DFT results

r2SCAN run on yttrium aluminum oxide (Y3Al5O12) [#230], Mo_i migration, garnet, +3 charge state, unpaired electrons: 3 finished: 3D migration energy barrier E_m = 1.61 eV
HSE06 run on indium gallium arsenide (InGaAs2) [#115], Ca_i migration, ordered zinc-blende, +2 charge state finished: (0 0 1) in-plane migration barrier = 1.26 eV
RPA+ on r2SCAN's orbitals run on zinc sulfide (ZnS), Co_i migration, zinc-blende, +1 charge state, unpaired electrons: 2 (remark: this method missed its lab check) finished: energy barrier for migration in three dimensions = 0.66 eV
r2SCAN run on indium oxide (In2O3) [#206], V_In-mediated Y_In diffusion, bixbyite, -3 charge state finished: 3D migration energy barrier E_m = 2.34 eV, energy of the highest-lying transition state in which the impurity atom moves = 2.34 eV
r2SCAN run on gallium antimonide (GaSb), P_i migration, zinc-blende, +1 charge state finished: energy barrier for migration in three dimensions = 0.63 eV
r2SCAN run on YOF [#166], Hf_i migration, rhombohedral, +4 charge state (remark: r2SCAN's barrier changed by +0.34 eV from the smaller supercell to the larger, so it may not be converged in the cell's size; In r2SCAN the search met a form with two or more host atoms on other elements' sites, 3.1 eV under the path's top; The lowest form's or the saddle's largest moves, in the smaller cell and then in HSE06, add up to over 0.8 Å, so HSE06's value is less sure) finished: (0 0 1) in-plane migration barrier = 3.50 eV, upper bound for the barrier height of long-range 3-D migration = 4.56 eV
HSE06 run on InP, Mn migration by the interstitial mechanism, zinc-blende, charge +2, unpaired electrons: 5 finished: energy barrier for migration in three dimensions = 0.93 eV
r2SCAN run on Sc2O3 [Ia-3], Au migration by the interstitial mechanism, bixbyite, charge +1 finished: 3D migration energy barrier E_m = 1.27 eV
HSE06 run on calcium oxide (CaO), V_Ca migration, rock-salt, -2 charge state (remark: not checked against measurements) finished: hopping barrier ΔE_m for the shortest site-to-site jump (3.39 Å) = 1.99 eV
RPA+ on r2SCAN's orbitals run on La2O3, F migration by the vacancy mechanism, hexagonal, on O's site, paired with a vacancy of O, charge +3 (remark: The guest and the vacancy have formal charges of one sign, so they may repel, and be kept together only by the definition; this method missed its lab check) finished: activation energy for migration in the (0 0 1) plane = 0.72 eV
RPA+ on HSE06's orbitals run on SnO2, Li migration by the interstitial mechanism, rutile, charge +1 (remark: this method missed its lab check) finished: ΔE_m ([0 0 1] direction) = 0.13 eV
r2SCAN+rVV10 on a learned potential's paths run on rhombohedral Sb2Se3, V_Se migration, ion charge: -2, path: the easiest finished: migration barrier E_m = 0.52 eV
RPA+ on r2SCAN's orbitals run on Al2O3, F migration by the vacancy mechanism, corundum, on O's site, paired with a vacancy of O, charge +3 (remark: The guest and the vacancy have formal charges of one sign, so they may repel, and be kept together only by the definition; this method missed its lab check) finished: energy barrier for migration in three dimensions = 1.59 eV
r2SCAN on a learned potential's paths run on CuBS2 [I-42d], Cu migration by the vacancy mechanism, charge: 1, path: the easiest finished: migration barrier E_m = 0.83 eV
r2SCAN run on TaC [Fm-3m], Zr migration by the vacancy mechanism, rock-salt, on Ta's site, paired with a vacancy of Ta finished: 3D migration energy barrier E_m = 5.38 eV, energy of the highest-lying transition state in which the impurity atom moves = 5.20 eV
r2SCAN run on ZrSiO4 [#141], V_O-mediated N_O diffusion, zircon-type, +1 charge state (remark: In r2SCAN a form with the empty site further from the guest, or the host further rearranged, lies up to 0.5 eV below the lowest compact form; The r2SCAN search in 96 sites also met a path whose top is at only about 1.8 eV) finished: barrier to migration in the [1 0 0] direction = 2.08 eV, energy of the highest-lying transition state in which the impurity atom moves = 2.04 eV, upper bound for the barrier height of long-range 3-D migration = 2.53 eV